At the r²SCAN level, AgAsTeO6 [P-31c] shows an E_f of -0.99 eV atom⁻¹.

At the GGA-PBEsol level, YPtSbO6 [P312] shows an E_f of -1.84 eV atom⁻¹.

According to r²SCAN, the strontium holmium nickel hydride SrHoNiH5 [P21/m] has an E_f of -0.59 eV atom⁻¹.

At the r²SCAN+U level, the strontium molybdenum oxide SrMoO4 [P21/c] shows an E_f of -2.59 eV atom⁻¹. In experiments on SrMoO4 (I41/a), the formation enthalpy is -1561.1 kJ/mol (298 K).

At the r²SCAN level, the Rb-Na-Cu-Au compound Rb7Na6Cu30Au14 [P4/mmm] shows an E_f of -0.10 eV atom⁻¹.

At the r²SCAN+U level, BiCoMnO5 [Pbam] shows an E_f of -1.50 eV atom⁻¹.

At the r²SCAN level, Y3AlH [Pm-3m] shows an E_f of -0.32 eV atom⁻¹.

At the HSE06+D3 level, Ca2TeBr2 [R3m] shows an E_f of -2.11 eV atom⁻¹.